MAX-phase Ti2AlN, fluorine dopant on a nitrogen site, 1 in 8
functional: DFT (r2SCAN)
density of states within about 0.4 eV of the Fermi level: 0.447 states/eV per atom

Ta2MoWS3Se5 (Cm)
functional: mTASK
density of states within about 0.4 eV of the Fermi level: 0.295 states/eV per atom